Computed values

crystal; space group; system; theory; remark; result
Ba2YCu4O8; Cmmm; Co substituting for Cu (site 1 of 2), 12.5% Co; PBEsol+DMFT; -; "highest long-lived on-site d-electron moment in the paramagnetic (PM) phase 2.058 μ_B; largest instantaneous d-shell magnetic moment 2.232 μ_B"
Zr5VRu4; P4/mmm; -; PBEsol+DMFT; not the ground state; "highest long-lived on-site d-electron moment in the paramagnetic (PM) phase 1.826 μ_B; largest instantaneous d-shell magnetic moment 2.499 μ_B"
Mn6Co2Al7Ge; #99; two widely spaced dopants; PBEsol+DMFT; -; "highest long-lived on-site d-electron moment in the paramagnetic (PM) phase 2.594 μ_B; largest instantaneous d-shell magnetic moment 2.991 μ_B"
chalcopyrite CdGeP2; I-42d; Nb substituting for Ge, 1 in 8; PBEsol+DMFT; -; "highest long-lived on-site d-electron moment in the paramagnetic (PM) phase 0.836 μ_B; largest instantaneous d-shell magnetic moment 1.798 μ_B"
Hf2Ir2Co2InGa; P-4m2; -; PBEsol+DMFT; -; "highest long-lived on-site d-electron moment in the paramagnetic (PM) phase 0.744 μ_B; largest instantaneous d-shell magnetic moment 1.530 μ_B"
Hf6VC7; #12; neutral C-site vacancy (site 2 of 4), 42-atom supercell; PBEsol+DMFT; -; "highest long-lived on-site d-electron moment in the paramagnetic (PM) phase 0.164 μ_B; largest instantaneous d-shell magnetic moment 1.745 μ_B"
Ba2CaTcO6; #87; -; PBEsol+DMFT; -; "highest long-lived on-site d-electron moment in the paramagnetic (PM) phase 0.685 μ_B; largest instantaneous d-shell magnetic moment 1.750 μ_B; QP mass enhancement 1.558"
ordered FeIr2Ga0.5Al0.5; #123; Ag-on-Ir substitution, 1 out of 16; PBEsol+DMFT; -; "highest long-lived on-site d-electron moment in the paramagnetic (PM) phase 2.876 μ_B; largest instantaneous d-shell magnetic moment 3.020 μ_B"
CuCo2Ge2; P2/c; Al substituting for Co (11-fold site), 1 in 12; PBEsol+DMFT; -; "highest long-lived on-site d-electron moment in the paramagnetic (PM) phase 0.227 μ_B; largest instantaneous d-shell magnetic moment 1.386 μ_B"
VAlO3; #11; -; PBEsol+DMFT; not the ground state; "highest long-lived on-site d-electron moment in the paramagnetic (PM) phase 1.951 μ_B; largest instantaneous d-shell magnetic moment 2.136 μ_B"
(100) Sr2Ti2AsSbOF2 surface; #107; 4.0 Å slab; PBEsol+DMFT; -; "highest long-lived on-site d-electron moment in the paramagnetic (PM) phase 0.591 μ_B; largest instantaneous d-shell magnetic moment 1.546 μ_B"
(10-10) V2Fe3Si surface; #194; 4.0 Å slab; PBEsol+DMFT; -; "highest long-lived on-site d-electron moment in the paramagnetic (PM) phase 2.385 μ_B; largest instantaneous d-shell magnetic moment 2.613 μ_B"
Mn3FeCo4; #123; neutral Mn on the Fe site, 32-atom supercell; PBEsol+DMFT; -; "highest long-lived on-site d-electron moment in the paramagnetic (PM) phase 3.296 μ_B; largest instantaneous d-shell magnetic moment 3.513 μ_B"
antifluorite Mg2Si; -; Nb-on-Mg substitution, doped with 3.85% niobium; PBEsol+DMFT; -; "highest long-lived on-site d-electron moment in the paramagnetic (PM) phase 1.208 μ_B; largest instantaneous d-shell magnetic moment 2.085 μ_B"
(110) MnCo4Ga5 surface; #123; 4.0 Å slab; PBEsol+DMFT; -; "highest long-lived on-site d-electron moment in the paramagnetic (PM) phase 3.648 μ_B; largest instantaneous d-shell magnetic moment 3.774 μ_B"
Ta3Fe8Sn; #160; -; PBEsol+DMFT; -; "highest long-lived on-site d-electron moment in the paramagnetic (PM) phase 0.872 μ_B; largest instantaneous d-shell magnetic moment 1.958 μ_B; QP mass enhancement 2.053"
C14 TiZn2; P63/mmc; -; PBEsol+DMFT; -; "highest long-lived on-site d-electron moment in the paramagnetic (PM) phase 0.760 μ_B; largest instantaneous d-shell magnetic moment 1.863 μ_B"
RbCuMnTe2; #44; -; PBEsol+DMFT; -; "highest long-lived on-site d-electron moment in the paramagnetic (PM) phase 4.735 μ_B; largest instantaneous d-shell magnetic moment 4.763 μ_B"
ordered WVS2.5Te1.5; #156; neutral Te-site vacancy (site 2 of 3), 36-atom supercell; PBEsol+DMFT; -; "highest long-lived on-site d-electron moment in the paramagnetic (PM) phase 0.680 μ_B; largest instantaneous d-shell magnetic moment 1.940 μ_B"
kapellasite (H6Cu3ZnO6Cl2); -; neutral Zn on the Cu site, 36-atom supercell; PBEsol+DMFT; -; "highest long-lived on-site d-electron moment in the paramagnetic (PM) phase 0.891 μ_B; largest instantaneous d-shell magnetic moment 0.952 μ_B"
Cr2Ag2SbS6; #12; -; PBEsol+DMFT; -; "highest long-lived on-site d-electron moment in the paramagnetic (PM) phase 2.925 μ_B; largest instantaneous d-shell magnetic moment 3.179 μ_B"
Fe7InN2; #225; -; PBEsol+DMFT; -; "highest long-lived on-site d-electron moment in the paramagnetic (PM) phase 2.804 μ_B; largest instantaneous d-shell magnetic moment 2.943 μ_B"
(110) Hf3MnIr2 surface; #123; 4.6 Å slab; PBEsol+DMFT; -; "highest long-lived on-site d-electron moment in the paramagnetic (PM) phase 2.525 μ_B; largest instantaneous d-shell magnetic moment 2.995 μ_B"
Fe5Co3B8; #8; -; PBEsol+DMFT; -; "highest long-lived on-site d-electron moment in the paramagnetic (PM) phase 0.802 μ_B; largest instantaneous d-shell magnetic moment 1.818 μ_B; QP mass enhancement 1.857"
Co2ZnAl3; P4/mmm; -; PBEsol+DMFT; -; "highest long-lived on-site d-electron moment in the paramagnetic (PM) phase 0.255 μ_B; largest instantaneous d-shell magnetic moment 1.325 μ_B; QP mass enhancement 1.505"
ScAu; -; (110) surface slab, approx. thickness 14 Å, Ti instead of the outermost Sc; PBEsol+DMFT; -; "highest long-lived on-site d-electron moment in the paramagnetic (PM) phase 1.527 μ_B; largest instantaneous d-shell magnetic moment 2.100 μ_B; QP mass enhancement 2.246"
Pd9NiSn2; #123; -; PBEsol+DMFT; not the ground state; "highest long-lived on-site d-electron moment in the paramagnetic (PM) phase 0.626 μ_B; largest instantaneous d-shell magnetic moment 1.049 μ_B"
Ti3CrCN3; #160; -; PBEsol+DMFT; -; "highest long-lived on-site d-electron moment in the paramagnetic (PM) phase 1.957 μ_B; largest instantaneous d-shell magnetic moment 2.473 μ_B"
rock-salt ZrN; #225; Cr-on-Zr substitution, doped with 3.7% chromium; PBEsol+DMFT; -; "highest long-lived on-site d-electron moment in the paramagnetic (PM) phase 2.569 μ_B; largest instantaneous d-shell magnetic moment 2.841 μ_B"
Ru2Ir2CuAl3; R-3m; (11-20) surface, 4.2 Å film; PBEsol+DMFT; -; "highest long-lived on-site d-electron moment in the paramagnetic (PM) phase 0.427 μ_B; largest instantaneous d-shell magnetic moment 1.598 μ_B; QP mass enhancement 1.280"
Ta4FeP; #124; neutral Fe-site vacancy, 24-atom supercell; PBEsol+DMFT; -; "highest long-lived on-site d-electron moment in the paramagnetic (PM) phase 0.217 μ_B; largest instantaneous d-shell magnetic moment 1.750 μ_B"
Ca2CrTaO6; #12; -; PBEsol+DMFT; not the ground state; "highest long-lived on-site d-electron moment in the paramagnetic (PM) phase 2.891 μ_B; largest instantaneous d-shell magnetic moment 3.039 μ_B"